cubic MnCo (Pm-3m, No. 221), ε<sub>biax</sub> = +3.6% in the (110) plane, all other strains zero
functional: HSE06
remark: doubtful; without LO-TO splitting
ω<sub>max</sub>(Γ): 232 cm^-1

Co3NiRu4 (Im-3m), on the lattice of Co3NiMn4
functional: PBEsol
remark: without LO-TO splitting
ω<sub>max</sub>(Γ): 313 cm^-1

tetragonal SrCdWMoO<sub>8</sub> (I-4, No. 82)
functional: PBEsol
remark: without LO-TO splitting
ω<sub>max</sub>(Γ): 892 cm^-1

tetragonal Ba<sub>2</sub>RuRhGe<sub>2</sub> (P-4m2, No. 115)
functional: HSE06
remark: doubtful: it relaxed to a cell whose proportions differ from the given one's by over 8%; without LO-TO splitting
ω<sub>max</sub>(Γ): 269 cm^-1

tetragonal ordered Mg<sub>0.2</sub>Zn<sub>0.8</sub>Se (I-4, No. 82)
functional: r2SCAN
remark: without LO-TO splitting
ω<sub>max</sub>(Γ): 290 cm^-1

trigonal LiTlS (P3m1, No. 156), +1.12% [0001]/[1-100] shear strain
functional: r²SCAN+D4
remark: without LO-TO splitting
ω<sub>max</sub>(Γ): 381 cm^-1

orthorhombic ordered Mg<sub>0.75</sub>Zn<sub>0.25</sub>O (Imm2, No. 44), external pressure of 12 GPa
functional: PBEsol
remark: without LO-TO splitting
ω<sub>max</sub>(Γ): 606 cm^-1

tetragonal PbMgK$_2$Te$_4$ (I-42m, No. 121)
functional: HSE06
remark: without LO-TO splitting
ω<sub>max</sub>(Γ): 242 cm^-1

trigonal CsZnGaF<sub>6</sub> (P312, No. 149)
functional: SevenNet-l3i5 (machine-learned potential)
remark: without LO-TO splitting
ω<sub>max</sub>(Γ): 473 cm^-1

trigonal RbHgScF<sub>6</sub> (P312, No. 149), uniaxially strained by +1.2% along [11-20]
functional: r2SCAN
remark: without LO-TO splitting
ω<sub>max</sub>(Γ): 478 cm^-1

CsKS (P42/mmc)
functional: PET-OMAD-S (machine-learned potential)
remark: without LO-TO splitting
ω<sub>max</sub>(Γ): 173 cm^-1

orthorhombic In<sub>3</sub>Ga<sub>3</sub>NAs<sub>5</sub> (Pmm2, No. 25)
functional: PBEsol
remark: without LO-TO splitting
ω<sub>max</sub>(Γ): 492 cm^-1

La3Y3InGa2Ge3 (C2), +1.5% biaxial strain in the (001) plane
functional: r2SCAN
remark: without LO-TO splitting
ω<sub>max</sub>(Γ): 177 cm^-1

Sn6Se2Te3S (C2)
functional: PBEsol
remark: without LO-TO splitting
ω<sub>max</sub>(Γ): 142 cm^-1

trigonal Pb<sub>2</sub>CdI<sub>6</sub> (P-31m, No. 162), -1.5% (0001) biaxial strain
functional: HSE06+D3
remark: without LO-TO splitting
ω<sub>max</sub>(Γ): 123 cm^-1

orthorhombic HfSn<sub>2</sub>GeO<sub>8</sub> (Cmm2, No. 35)
functional: PET-OMat-S (machine-learned potential)
remark: without LO-TO splitting
ω<sub>max</sub>(Γ): 747 cm^-1